1. CoCp2 adsorbed on fluorinated rutile SnO2(110), with 4.7 terminal F and 4.7 bridging F per nm², coverage 0.78 × 10¹⁴ cm⁻², molecular state: r2SCAN+rVV10 (remark: a self-trapped state could be lower; the gap nearly closes, so it's sensitive to the cell and method) dispersion component of the adsorption energy from the nonlocal correlation functional -0.49 eV